{"formula": "3C-carborundum", "case": "Na_C defect, charge state +3, off-center Na, free-carrier scattering neglected", "xc": "PBEsol (partly with r2SCAN force constants) + T-matrix and Boltzmann transport", "remark": "the same calculation in r2SCAN missed its lab check on dopants that give free carriers; the defect's scattering is probably a little low; from a small supercell, whose images affect the defect strongly; rough, as a distortion around the defect is nearly unstable", "κ_lat(300 K) at a defect concentration of 1×10¹⁷ cm⁻³ [W m⁻¹ K⁻¹]": 480, "κ_ph (T = 300 K, n_def = 1 × 10¹⁸ cm⁻³) [W m⁻¹ K⁻¹]": 462, "κ_lat(300 K) at a defect concentration of 1×10¹⁹ cm⁻³ [W m⁻¹ K⁻¹]": 360, "lattice thermal conductivity at room temperature for a defect concentration of 1 × 10²⁰ cm⁻³ [W m⁻¹ K⁻¹]": 147}
{"formula": "ZnInGaO4", "sg": "R3m", "case": "Mg on In's site, ordered model, charge -1, no free-carrier scattering, 1e20 defects/cm³, averaged over directions", "xc": "PBEsol (partly with r2SCAN force constants) + T-matrix and Boltzmann transport", "remark": "the same calculation in r2SCAN missed its lab check on dopants that give free carriers; the defect's scattering is probably a little low; the real, disordered material conducts heat much less well", "lattice thermal conductivity at room temperature with defect scattering from force-constant changes only [W m⁻¹ K⁻¹]": 22.1}